Computed values

ZrOTe (P4/nmm, tetragonal); r2SCAN+rVV10, quasi-harmonic to first order; axial thermal expansivity (1/c)(dc/dT) at room temperature from the r2SCAN meta-GGA: 14.9 ppm/K
orthorhombic MoF$_6$; DD-r2SCANH with spin-orbit coupling; calculated E$_{gap}$: 8.57 eV
HgAg$_2$GeS$_4$ (Pc, monoclinic); r2SCAN (remark: without LO-TO splitting); top zone-centre optical mode: 377 1/cm
monoclinic VLaO$_4$; r2SCAN; ε$_∞$ (r2SCAN): 4.20
M-TaYO$_4$; r2SCAN; lattice thermal conductivity along the most conductive direction at room temperature (BTE, r2SCAN): 6.47 W m⁻¹ K⁻¹
Nb$_5$N$_6$ (P6$_3$/mcm, hexagonal); r2SCAN; r2SCAN resistivity of a square wire of width 8 nm at room temperature, including any spin-orbit correction: 154.5 uOhm cm; Drude relaxation time at room temperature: 3.92 fs; phonon-limited resistivity at 77 K from the Ziman formula (r2SCAN, including any spin-orbit correction): 17.59 uOhm cm; ħω_p (r²SCAN): 2.82 eV; r2SCAN phonon-limited temperature coefficient of resistivity α at room temperature with any correction for spin-orbit coupling: 0.416 % per K; maximum-to-minimum directional resistivity ratio from r2SCAN with any spin-orbit coupling correction: 1.16
Hf2Se3 (Cc); r2SCAN; V/N: 22.6 Å^3/atom
SnHgCu$_2$TeS$_3$ (Cm, monoclinic), temperature: 300; PBEsol; PBEsol-BTE ratio of four-phonon to total scattering for heat-transporting modes at room temperature: 24.9 %; phonon mean free path at 50% cumulative lattice thermal conductivity at room temperature (BTE, PBEsol): 61.0 nm
MgAl2SiN4 (Pmn21), (120) surface; r2SCAN; surface energy σ: 2.24 J m⁻²
HoFe4Ge2 (P42/mnm); r2SCAN (remark: 4f moments left out); maximum local magnetic moment: 2.68 μB; volume magnetization μ$_{0M}$: 1.09 T; modulus of the electron spin polarization P(E$_F$): 33 %; energy of the lowest non-ferromagnetic order relative to the ferromagnetic state: 40 meV per magnetic atom
spinel Sn$_3$N$_4$; r2SCAN+rVV10; G: 108 GPa; modulus of elasticity in tension: 272 GPa; vs observed: shear modulus = 64 GPa (γ, spinel, nanoindentation)
TiCa$_4$N$_4$ (P$\bar{1}$, triclinic); HSE06, on the structure from r2SCAN+rVV10; optical dielectric constant ε$_∞$ calculated with HSE06: 5.27